Simulation summary

gaspéite (NiCO3) by DFT (PBEsol) (remark: doubtful) → conduction-band effective mass 5.22 m_e
orthorhombic Al4PSb3 (No. 65) by DFT (PBEsol) → DOS within ~0.2 eV of EF 0.489 states/eV per atom
monoclinic SnGeSiN4 (No. 6), under uniaxial strain of -0.5% in the [100] direction by PET-OMat-S+D3(BJ) (machine-learned potential) → strain-induced change in total energy 0.099 meV/atom, uniaxial tensile stress (negative in compression) -0.529 GPa
trigonal Y2GaBN4 (No. 156) by PET-OMat-S (machine-learned potential) → V/N 14 Å3/atom
hexagonal Mo3TaS2Te6 (No. 187) by rev-vdW-DF2 → ρ 7.600 g/cm^3, mean nearest-neighbour (NN) spacing 2.653 Å, a-axis length 3.461 Å, cell length c 27.35 Å, mean Ta-site bond distance (CN = 6) 2.785 Å
orthorhombic VNb3CN3 (No. 25), under uniaxial strain of -1% in the [010] direction by DFT (PBE) → maximum distance from Nb to its first-shell neighbors 2.271 Å, average transverse strain 0.233 %
monoclinic SnSSe (No. 10) by HSE06@PBE → theoretical direct band gap 1.575 eV
orthorhombic Zr3Pb2CaO9 (No. 38) by DFT (PBEsol) → a-axis length 12.30 Å, b 5.818 Å, cell length c 5.998 Å, ρ 6.748 g/cm^3, mean nearest-neighbour (NN) spacing 2.082 Å, shortest center-to-vertex distance in the Pb coordination polyhedron 2.335 Å